ScYB4 (Pmma, orthorhombic), superlattice period 2 + 2
functional: PBEsol
λ: 0.358
electron MFP at 300 K: 10.04 nm

pyrite-type ruthenium diselenide
functional: PBEsol
Voigt–Reuss–Hill shear modulus: 102.7 GPa
VRH Young's modulus: 254.2 GPa
elastic stiffness constant C11: 346.9 GPa
elastic stiffness constant C12: 68.31 GPa
elastic stiffness constant C44: 83.63 GPa
ν_H: 0.237

Ba4CaSe3S2 (Cm, monoclinic)
functional: PET-OMat-S (machine-learned potential)
lowest zone-center optical phonon frequency (negative if imaginary): -84.92 1/cm

NiYSiN (P4/nmm, tetragonal)
functional: PET-OMAD-S (machine-learned potential)
bulk modulus K: 156 GPa

Ga3P2As (I-4m2), -2% biaxial strain in the (001) plane
functional: PBEsol+D3+SOC
calculated smallest direct gap: 1.336 eV

CdNaPTe4 (I-4, tetragonal)
functional: PBEsol
remark: doubtful
orientationally averaged electronic relative permittivity ε_r,∞: 7.419
static refractive index n(0) averaged over directions: 2.724

AuBa2O2Cl (R-3m, rhombohedral), under biaxial strain of -1% in the (11-20) plane
functional: MACE-MPA-0 (machine-learned potential)
cell volume per atom: 27.0 Å^3/atom

Al2ZrSr2BaO9 (P-3m1, trigonal), under biaxial strain of -1% in the (0001) plane
functional: MS1
calculated bandgap energy: 0.00 eV

Si3CO8 (C2, monoclinic)
functional: PBEsol
crystal density: 2.641 g/cm3
average nearest-neighbor distance: 1.524 Å
cell parameter a: 6.578 Å
cell parameter along the b axis: 6.567 Å
c-axis length: 6.529 Å
cell angle beta (conventional cell): 90.35 deg

Li2In2TeSe3 (C2)
functional: PBEsol
lowest zone-center optical phonon frequency (negative if imaginary): 51.66 1/cm

WTiSi2C4 (P3m1)
functional: BLYP
cell volume per atom: 12.2 Å^3/atom

PdCu2Al (F-43m)
functional: HSE06
elastic stiffness constant C44: 84.54 GPa
ν_H: 0.403

Sn2Ca4Te7Se (Pm, monoclinic)
functional: WC
remark: doubtful
density of states within about 0.4 eV of the Fermi energy: 0.416 states/eV per atom

Ag4Cu4Bi3Sb (P-43m)
functional: HSE06
cell volume per atom: 20.9 Å^3/atom

Ir2TaTi5 (P-4m2, tetragonal)
functional: AM05
remark: doubtful: it includes the strain energy of another functional's geometry
formation energy from the elements: -0.56 eV per atom

MoNbS4 (Pm, monoclinic)
functional: rev-vdW-DF2
density of states within about 0.4 eV of the Fermi energy: 0.540 states/eV per atom

Al3AsSb2 (Imm2, orthorhombic), pressure: 1.5 GPa
functional: PBEsol
cell volume per atom: 26.4 Å^3/atom

GaZn2PN4 (I-4, tetragonal)
functional: r²SCAN+D4
m_e*: 0.30 m₀

Bi2Ba2O2S3 (C2/m, monoclinic), under biaxial strain of -2.25% in the (100) plane
functional: HSE06
calculated smallest direct gap: 2.447 eV

CuAsS (P-3m1, trigonal)
functional: r2SCAN
density of states within about 0.2 eV of the Fermi energy: 0.269 states/eV per atom

luzonite-type InGa3P4 (P-43m)
functional: PBEsol0
calculated bandgap energy: 2.71 eV

LaZn4Pd (F-43m)
functional: HISS
lowest zone-center optical phonon frequency (negative if imaginary): 23.01 1/cm

La2Zn2PSbO2 (P4mm)
functional: r2SCAN
calculated bandgap energy: 0.37 eV

Mo2CaO4 (I4_1/amd, tetragonal), under uniaxial strain of +3.6% in the [100] direction, other dimensions fixed
functional: HSE06
average nearest-neighbor distance: 2.144 Å
smallest first-neighbour distance of molybdenum: 2.117 Å
distance from molybdenum to the furthest atom in its first coordination sphere: 2.178 Å